DFT results

| Crystal | Case | Method | Remark | Optical dielectric constant normal to the c-axis | High-frequency dielectric constant parallel to the c axis |
|---|---|---|---|---|---|
| indium-doped wurtzite Al<sub>0.67</sub>Sc<sub>0.33</sub>N (12.5% of cation sites) | 0 GPa, Al<sub>26</sub>Sc<sub>16</sub>In<sub>6</sub>N<sub>48</sub> quasirandom supercell, single configuration | DFT (PBEsol) | the same calculation in r2SCAN+rVV10 missed its lab check | 5.69 | 6.03 |